Simulation summary

crystal  space group  system  theory  remark  result
an N dangling bond (backed by two Si and one Ga) near the interface of Si3N4 on the polar faces of GaN  -  1.3 Å into the amorphous Si3N4 from interface 1, the Ga face, (0001), of GaN against Si3N4, total charge 0, reaction: N-H + H′2 → N-H′ + HH′  RPBE  one path at one site in one model; an end point may not be fully relaxed; the path dips below its end; not checked against measurements  reaction energy (final less initial state) 0.00 eV
unsupported 8-cation-layer slab model of the (0001) surface of α-Al2O3 (corundum, R-3c)  -  4.8 × 4.8 × 13.0 Å cell setting, -2% equibiaxial strain, adsorbate-free  r2SCAN+rVV10  not checked against measurements  in-plane stress along the cell's 4.66 Å edge (of the equally strained bulk crystal, positive if tensile) -13.17 GPa; in-plane stress perpendicular to the cell's 4.66 Å edge (of the equally strained bulk crystal, positive if tensile) -13.16 GPa; in-plane shear stress magnitude along the cell's 4.66 Å edge (of the equally strained bulk crystal) 0.01 GPa; surface stress along the cell's 4.66 Å edge (positive if tensile) -4.62 N/m; surface stress perpendicular to the cell's 4.66 Å edge (positive if tensile) -4.62 N/m; magnitude of the shear surface stress along the cell's 4.66 Å edge 0.00 N/m
m-zirconium oxide  -  H–H defect pair (H_i–H_i), charge -1, spin 1/2, about C1 symmetry, nucleus: Zr with 7 O at 2.11 to 2.29 Å and 1 H at 2.40 Å, with the most spin  HSE06  not checked against measurements; this charge is never the stable one; the sign means little, as η is near 1  quadrupole coupling eQVzz/h of ⁹¹Zr 16.3 MHz; field-gradient asymmetry η 0.99
the gas-phase reaction ZnMeCl → ZnMe + Cl  -  -  a collision-limit estimate on PBE0-D3(BJ)  not checked against measurements  log10 of an upper bound on the high-pressure rate constant in s⁻¹ (200 °C) -33.0; log10 of an upper bound on the high-pressure rate constant in s⁻¹ (300 °C) -24.3; log10 of an upper bound on the high-pressure rate constant in s⁻¹ (400 °C) -18.2
rutile TiO2 with 2 Al for Ti and 1 O vacancy in 16 formula units  -  lowest arrangement found, (001) film at -2% biaxial strain, space group Fmm2, the ideal rutile cell's axes a ≤ b  r2SCAN+rVV10  not checked against measurements; the rutile cell can't hold a distortion that may lower it  lattice constant a 4.477 Å; lattice constant b 4.477 Å; lattice constant c 2.981 Å; volume per formula unit 29.87 Å³; largest deviation of a cell angle from 90° 1.1 degrees
gaseous tris(tert-butoxy)(hydroxy)silane (Si(OH)(OtBu)3)  -  O atom (bonded to H and Si), single molecule in vacuum  r2SCAN on r2SCAN+rVV10 geometries  -  Bader charge of O (ground state) -1.47 e; Bader charge of O (with the core hole, counting its charge) -0.84 e
interstitial oxygen near the interface between amorphous Al2O3 and the underlying amorphous InGaZn4O7  -  on the a-InGaZn4O7 side, 2.5 Å from interface 2, bonds to In: 3 at charge 0, 3 at charge -2  HSE06  one site in one model; includes a wider rearrangement of the stack; the defect moves or rebonds away from this site; not converged with the cell's size; this method missed its lab check  effective correlation energy U (charge -1) -0.74 eV
β-Si3N4(0001) with 6.0 NH2 and 6.0 NH per nm²  -  reaction N-SiH3* + NH2 → N-SiH2* + NH3 (hydrogen abstraction by a radical; following N-H* + SiH3(NiPr2) → N-SiH3* + HNiPr2; the grafted Si is bonded to one NH of the surface), 1.50 nm² cell  r2SCAN+rVV10  charges from the smooth valence density  Bader charge of the reacting Si atom at the transition state 2.70 e; Bader charge of the reacting H atom at the transition state -0.54 e; Bader charge of the reacting N atom at the transition state -0.88 e
a (001) superlattice of rutile TiO2 and SnO2  -  3 and 3 cation planes in turn, stress-free  r2SCAN+rVV10  not checked against measurements  energy relative to 0.5 rutile TiO2 + 0.5 rutile SnO2 77.7 meV per formula unit
gaseous InF2Br⁺  -  doublet, cation of: bromodifluoroindium  ωB97X-D3(BJ)  -  Hirshfeld charge on the In atom 1.07 e; Hirshfeld charge on each F atom -0.25 e; Hirshfeld charge on the Br atom 0.42 e; Hirshfeld spin population on the In atom 0.02; Hirshfeld spin population on each F atom 0.00; Hirshfeld spin population on the Br atom 0.98
amorphous phase of TiO2  -  reaction Ti-O + NH3 → Ti-NH2 + H-O of one molecule with one Ti-O bond, product state for one 1.78 Å Ti–O bond chosen for a low-energy transition state, attacked Ti bonded to 5 O, leaving O bonded to 2 Ti with a bond angle of 131°  r2SCAN+rVV10  a learned potential made the glass; other bonds change too; the attacked bond doesn't fully break  Bader charge of the attacked Ti 2.30 e; Bader charge of the leaving O -1.24 e; Bader charge of the molecule's N -1.33 e; Bader charge of the transferred H 0.65 e
adsorbed Ru cluster of size n = 6 on Pt(111)  -  most favorable adsorption geometry found, cluster unreacted with the surface  r2SCAN+rVV10  this method missed its lab check; the program warned about an electronic state  energy per atom relative to the bulk metal 1.28 eV; binding energy per atom against free atoms (positive if bound) 5.39 eV; energy to split into adsorbed clusters of 4 and 2 atoms 1.57 eV; energy to split into adsorbed clusters of 3 and 3 atoms 1.38 eV
gaseous TiHCl2  -  name: dichlorohydridotitanium  PBE0-D3(BJ)//ωB97X-D3(BJ)  not checked against measurements; a ground state's spin is unsure  adiabatic ionization energy 8.69 eV
lanthanum nickel dicarbide  No. 38  r2SCAN-relaxed structure, a < b < c  r2SCAN with spin–orbit coupling + Boltzmann transport with a constant mean free path  the same calculation in r2SCAN missed its lab check; so anisotropic that a polycrystal's value can lie far from the mean  apparent carrier density from the size of the mean Hall coefficient at 295 K 13.2 ×10²² cm⁻³; Hall mobility at 295 K per nm of mean free path 0.280 cm²/(V s)
second transition state in the aqueous cleavage of the Si-O bond of Si(OH)2F-OSi(OH)3 (a cluster model of SiO2) by OH⁻ with N(CH3)4⁺  -  3 further explicit waters, etchant at 1 mol/L, its parts already together, associative path; at this point: Si-O breaks  ωB97M-V/SMD//B3LYP-D4  -  Si-O Wiberg bond order (bond to the leaving group) 0.19; intrinsic atomic orbital charge on the central Si 1.95 e; intrinsic atomic orbital charge on the leaving O -1.06 e
gaseous WSCl4  -  name: tetrachlorosulfidotungsten  ωB97M-V//ωB97X-D3(BJ)  -  S 3p share of the orbital emptied by vertical ionization 50 %; Cl 3p share of the orbital emptied by vertical ionization 43 %; W 5d share of the orbital emptied by vertical ionization 6 %; root-mean-square radius of the orbital emptied by vertical ionization 2.2 Å